DFT results

We ran a collision-limit estimate on ωB97M-V//PBE0-D3(BJ) on the gas-phase reaction CaF2 → CaF + F (remark: not checked against measurements) and found that its log10 of an upper bound on the high-pressure rate constant in s⁻¹ (200 °C) is -49.0, its log10 of an upper bound on the high-pressure rate constant in s⁻¹ (300 °C) is -37.7 and its log10 of an upper bound on the high-pressure rate constant in s⁻¹ (400 °C) is -29.7.
When the gas-phase dissociation SnMeCl3⁻ → SnMeCl2⁻ + Cl is calculated with ωB97M-V//ωB97X-D3(BJ) (remark: not checked against measurements), the dissociation energy at 0 K is 2.40 eV.
When the reaction N-H* + HfI4 → N-HfI3* + HI on amorphous Si$_{3}$N$_{4}$ with 4.3 NH$_{2}$ and 4.3 NH per 100 Å² of surface (at a gas pressure of 10 Pa, in a 1.16 nm² simulation cell) is calculated with transition-state theory on r2SCAN+rVV10 (remark: this method missed its lab check on sticking probabilities; its edge-sharing tetrahedra may be unusually reactive; one patch of a glass that a learned potential made; the slab has a lower form), the log10 of the reaction probability per collision (250 °C) is 0.0.
We ran binary-encounter-Bethe (BEB) theory on Hartree-Fock orbitals with an ωB97M-V threshold on gaseous B(NH2) (name: amidoboron) (remark: not checked against measurements) and found that its total electron-impact ionization cross section at 10 eV is 0.168 Å², its total electron-impact ionization cross section at 12 eV is 0.558 Å², its total electron-impact ionization cross section at 15 eV is 1.19 Å², its total electron-impact ionization cross section at 20 eV is 2.08 Å², its total electron-impact ionization cross section at 30 eV is 3.43 Å² and its total electron-impact ionization cross section at 50 eV is 4.45 Å².
When Ti at the Σ3 (111)[1-10] symmetric tilt grain boundary in bcc Mo (one solute atom per 0.69 nm²) is calculated with GGA-PBEsol (remark: the same calculation in r2SCAN missed its lab check), the segregation energy from a substitutional site in bulk Mo (negative if bound) (most stable site) is 0.18 eV.
We ran PBEsol + Boltzmann transport with electron-phonon scattering on cubic Ag1 Cd1 Sb1 in F$\bar{4}$3m (remark: the same calculation in r2SCAN missed its lab check on Hall coefficients for a constant mean free path; without dispersion, so weakly bound layers or chains may lie too far apart; may not be converged) and found that its ordinary weak-field Hall coefficient at 295 K (negative if electron-like) is 0.291 ×10⁻¹⁰ m³/C and its phonon-limited Hall mobility at 295 K is 1.2 cm²/(V s).
We ran r2SCAN+rVV10 on rescaled rev-vdW-DF2 geometries on the Si-terminated CoSi$_{2}$(111) surface with one Si atom at 1.5 Å depth replaced by Sn (remark: the same calculation in rev-vdW-DF2 missed its lab check on pure metals; the thin clean slab is slightly more stable with its upper planes slid; metastable, as the impurity lies lower away from the site) and found that its substitution energy (Sn taken from solid α-Sn, Si returned to solid Si) is 1.95 eV and its segregation energy (from the like site 6.1 Å deep, negative if this site is favored) is 0.10 eV.
When a surface Ru atom (bonded to 9 Ru, and to Cl of the adsorbate; level with the adsorbate-free surface's top heavy atom; one of 2 alike) beside the adsorbed product of the step BCl3 → BCl2* + Cl* on clean Ru(0001) surface (surface concentration Γ = 0.99 nm⁻²) is calculated with RPBE ΔSCF on r2SCAN+rVV10 geometries (remark: its lab check passed, but had no case like this; the product may have lower forms), the core-level Ru 3d5/2 binding energy (from the Fermi level, calibrated to one measured line) is 279.76 eV and the core-level Ru 3d5/2 binding-energy shift (relative to the substrate's own line) is -0.24 eV.
When a Ga atom (bonded to 4 O; 3.94 Å from the defect) at an O vacancy holding one H (charge +1; as H on metal; the missing O was bonded to 1 In and 2 Zn; nearest metals Zn at 1.8 Å, Zn at 1.9 Å, In at 2.8 Å, Zn at 2.8 Å and Zn at 3.3 Å) in In-Ga-Zn oxide (amorphous, 1:1:2 metal atomic ratio) is calculated with HSE06 on r2SCAN geometries (remark: such values missed their lab check; a learned potential made the glass), the quadrupole coupling C_Q of ⁷¹Ga is 8.1 MHz.
When the reaction BCl3 → BCl2* + Cl* (dissociative adsorption) on clean α-quartz SiO$_{2}$(0001) terminated with Si–O–Si bridges (simulation box cross-sectional area: 1.44 nm2) is calculated with HSE06-D3(BJ)//r2SCAN+rVV10 with a CCSD(T) cluster correction (remark: not checked against measurements; may be largely strain), the reaction energy (from the separated reactants to the product) is 2.71 eV.
When the point defect V$_{\mathrm{In}}$ in CuAu-I ordered InGaAs$_{2}$ in P$\bar{4}$m2 (atomically ordered alloy, global-minimum geometry for each charge state q) is calculated with r²SCAN (remark: one charge would lose its carrier to a band; not checked against measurements), the transition level above valence band (-1/-2) is 0.33 eV, the pressure coefficient of the transition level's height above the valence band (-1/-2) is 2 meV/GPa and the pressure coefficient of the transition level's depth below the conduction band (-1/-2) is 94 meV/GPa.
When the point defect F$_{\mathrm{O}}$ in corundum (alumina) (ground-state configuration in each charge state) is calculated with r²SCAN (remark: not checked against measurements), the lowest principal value of the elastic dipole (positive if it expands the crystal) (charge -1, Fermi level at the valence band top) is 3.0 eV, the middle principal value of the elastic dipole (positive if it expands the crystal) (charge -1, Fermi level at the valence band top) is 12.2 eV and the highest principal value of the elastic dipole (positive if it expands the crystal) (charge -1, Fermi level at the valence band top) is 22.1 eV.
When the gas-phase reaction Al(CH3O)Cl2 → AlHCl2 + HCHO is calculated with optB88-vdW//PBE0-D3(BJ) (remark: not checked against measurements), the reaction enthalpy at 298 K is 200.7 kJ/mol.
When a free-standing Hf$_{0.5}$Zr$_{0.5}$O$_{2}$ slab (parent phase: monoclinic P21/c, orientation: (111), cation layers: 5) (alternate-plane Hf/Zr ordering, with in-plane lattice relaxation, areas of the bulk-truncated slab, bare surfaces) is calculated with r2SCAN+rVV10 (remark: not checked against measurements; the k-mesh can miss a band edge), the electron affinity (from the bulk band edge, mean of both faces) is 2.99 eV.
We ran harmonic transition-state theory on rev-vdW-DF2 on SiBrCl$_{3}$* → SiBrCl$_{2}$* + Cl* on Si-terminated TiSi(210) (b < c < a) (remark: this method missed its lab check on barriers) and found that its log10 of the forward rate constant in s⁻¹ (200 °C) is 8.2, its log10 of the forward rate constant in s⁻¹ (300 °C) is 8.9, its log10 of the forward rate constant in s⁻¹ (400 °C) is 9.4, its log10 of the backward rate constant in s⁻¹ (300 °C, per site at unit coverages) is -7.2 and its log10 of the reaction probability per collision from the gas (300 °C) is -2.2.
When the gas-phase dissociation GeCl2(NH3)⁻ (in loosely held pieces) → GeCl(NH3)⁻ (as loosely held pieces) + Cl is calculated with ωB97M-V//ωB97X-D3(BJ) (remark: not checked against measurements), the dissociation energy at 0 K is 4.30 eV.
When a Zn atom (neighbours O at 1.97, 1.97 and 2.07 Å; nearest metal Ga at 2.79 Å; 1.37 Å from the defect) at an O vacancy (charge +1; the missing O was bonded to 1 Ga and 3 Zn; nearest metals Zn at 1.4 Å, Ga at 1.6 Å, Ga at 3.2 Å, Zn at 3.2 Å and Ga at 3.6 Å) in In-Ga-Zn oxide (amorphous, 1:3:2 metal atomic ratio) is calculated with LAK on r2SCAN geometries (remark: not checked against measurements; a learned potential made the glass; the isotropic part lacks core polarization; this form is never the stable one in HSE06), the isotropic ⁶⁷Zn hyperfine coupling is 330 MHz, the principal ⁶⁷Zn hyperfine value (smallest in size) is 317 MHz, the principal ⁶⁷Zn hyperfine value (middle in size) is 319 MHz and the principal ⁶⁷Zn hyperfine value (largest in size) is 355 MHz.
When the breaking of the Ge-O bond in a cluster model of GeO$_{2}$, Ge(OH)$_{3}$-OGeH$_{3}$, on reaction with HF in the aqueous phase (3 additional explicit water molecules, 1 M etchant, associative mechanism) is calculated with ωB97M-V/SMD//B3LYP-D4 (remark: this method missed its lab check; the change with temperature is unreliable), the Gibbs energy barrier at 80 °C (largest rise from the reactants or any minimum reached first) is 55.0 kJ/mol and the log10 of the Eyring rate per bond in s⁻¹ (80 °C, 1 mol/L of etchant) is 4.7.
We ran optB88-vdW//rev-vdW-DF2 on Pt2Si3 in P63/mmc (remark: has imaginary modes) and found that its formation energy is -0.43 eV per atom.
When an O atom (neighbours Ga at 1.80 Å (which has 4 O), Ga at 1.80 Å (4 O); 2.92 Å from the defect) at interstitial H (charge -1; as H on metal; nearest metals Ga at 1.7 Å, Zn at 1.8 Å, Zn at 2.7 Å, Ga at 3.0 Å and Ga at 3.1 Å) in In-Ga-Zn oxide (amorphous, 2:2:1 metal atomic ratio) is calculated with r2SCAN ΔSCF (remark: not checked against measurements; a learned potential made the glass; usually not the lowest form at this charge; without the cell's charged background, about 0.2 eV higher per unit of positive charge), the core-level O 1s binding-energy shift (relative to its element's mean in the defect-free film) is -0.26 eV.
We ran HSE06-D3//r2SCAN+rVV10 on atomic F adsorbed on GaN(0001), with three Cl for every four top Ga atoms (coverage 0.95 per nm²) (remark: not checked against measurements; the slab has an unscreened polarization field; at best metastable, as a reacted form is lower in r2SCAN+rVV10) and found that its adsorption energy (negative if bound) is -2.08 eV and its adsorption energy (against half a free F2 molecule) is -1.31 eV.
When an O atom (bonded to 1 Si at 1.59 Å and 1 Ga at 1.84 Å with an angle of 145°; 1.0 Å into the amorphous Al2SiO5 from the interface at the Ga face (0001) of GaN) in a stack of Al2SiO5 on GaN(0001) is calculated with r2SCAN ΔSCF on HSE06 geometries (remark: atoms' shifts narrowly missed their lab check; one small model of the interface), the core-level O 1s binding-energy shift (relative to the mean line inside the amorphous Al2SiO5) is -1.19 eV.
When the surface reaction MoOCl$_{4}$_ads + Si_ads → MoOCl$_{3}$_ads + SiCl_ads on Si-terminated Mo$_{3}$Si(110) is calculated with r2SCAN+rVV10//rev-vdW-DF2 (remark: this method puts whole depositions too far uphill), the reaction energy (each species adsorbed separately) is -0.37 eV.
When diffusion of the Al vacancy along the coincidence interface of Al-terminated θ-CuAl2(001) with Ti(0001) (commensurate 3:15 supercell, rotated 15°, with Ti strained 0.1%/-3.6%) is calculated with r²SCAN (remark: this method missed its lab check; an idealized interface; metastable, as the host can rebuild around the defect; the host has moments that may be an artifact; not relaxed in its magnetic state; the interface was relaxed in a higher electronic state), the segregation energy from the same defect in bulk CuAl2 (negative if bound) is -0.57 eV.
We ran r2SCAN+rVV10 on polar orthorhombic Hf$_{0.5}$Zr$_{0.5}$O$_{2}$ with Ge substituting for 6.25% of the cations ((111) film, +1% biaxial strain, one Hf$_{15}$Zr$_{15}$Ge$_{2}$O$_{64}$ SQS) and found that its mean Born effective charge of Ge is 4.43 e, its mean Born effective charge of Hf is 5.24 e, its mean Born effective charge of Zr is 5.31 e and its mean Born effective charge of O is -2.61 e.
We ran PBEsol on r2SCAN+rVV10 geometries on a substrate-free Hf$_{0.5}$Zr$_{0.5}$O$_{2}$ film 6 cation layers thick, cut parallel to the (101) plane of the tetragonal P42/nmc crystal (indexed on a 3.6 × 3.6 × 5.2 Å cell, Hf and Zr in alternate planes, bare, doped with 1 Ti for Hf per 45 Å² cell, dopants in the outermost cation layer) (remark: the same calculation in r2SCAN+rVV10 missed its lab check; the doped film is only metastable) and found that its segregation energy from the film's middle (negative if favorable) is 0.023 eV per Ti.
We ran HSE on oxygen vacancy (V_O) in amorphous indium gallium zinc oxide with In:Ga:Zn = 4:1:1 (174-atom supercell, sample 3, E$_{F}$ at the CBM, referenced to ½O$_{2}$) (remark: a learned potential made the glass; not checked against measurements) and found that its lowest formation energy plus long-range migration barrier (charge +2) is 2.99 eV.
We ran r²SCAN on an O atom (bonded to 4 In; 2.49 Å from the defect) at an O vacancy holding two H (charge 0; as two H on metals; the missing O was bonded to 2 In and 1 Ga; nearest metals Ga at 1.9 Å, In at 2.3 Å, In at 2.3 Å, In at 3.5 Å and Zn at 4.0 Å) in low-density non-crystalline InGaZnO$_{4}$ (mass density 4.75 g/cm³) (remark: such values missed their lab check; a learned potential made the glass; the sign means little, as η is near 1) and found that its quadrupole coupling C_Q of ¹⁷O is 1.89 MHz and its field-gradient asymmetry η is 0.90.
When Al$_{2}$O$_{3}$/GaN(0001) interface with a nearby oxygen vacancy (a-Al$_{2}$O$_{3}$/GaN(000$\bar{1}$) N-face, interface 2, 1.1 Å into the a-Al$_{2}$O$_{3}$, site bonded to 3 Al) is calculated with HSE (remark: one site in one model; the defect moves or rebonds away from this site), the net spin moment (charge state -2) is 0.00 μB and the shortest distance across the vacancy, Al-Al (charge state -2) is 2.99 Å.
We ran a collision-limit estimate on r2SCAN-D4//PBE0-D3(BJ) on the gas-phase reaction TiCl(OiPr)3 → Ti(OiPr)3 + Cl (remark: not checked against measurements) and found that its log10 of an upper bound on the high-pressure rate constant in s⁻¹ (200 °C) is -31.6, its log10 of an upper bound on the high-pressure rate constant in s⁻¹ (300 °C) is -22.9 and its log10 of an upper bound on the high-pressure rate constant in s⁻¹ (400 °C) is -16.8.
When adsorbed atomic aluminum on Al-terminated NiAl(100) (slab area 1.0 × 10⁻¹⁴ cm² per cell) is calculated with r2SCAN+rVV10//rev-vdW-DF2 (remark: not checked against measurements), the mean formation energy per adsorbate (1.0 per nm², against Al(s)) is -0.50 eV, the mean formation energy per adsorbate (4.0 per nm², against Al(s)) is -0.40 eV, the mean formation energy per adsorbate (6.0 per nm², against Al(s)) is -0.28 eV, the mean formation energy per adsorbate (8.0 per nm², against Al(s)) is -0.22 eV, the mean formation energy per adsorbate (12.1 per nm², against Al(s)) is -0.12 eV and the mean formation energy per adsorbate (14.1 per nm², against Al(s)) is -0.11 eV.
We ran rev-vdW-DF2 on the surface reaction SiHF_ads → SiH_ads + F_ads on single-crystal Rh(111) (remark: not checked against measurements) and found that its reaction energy (each species adsorbed separately) is 1.00 eV.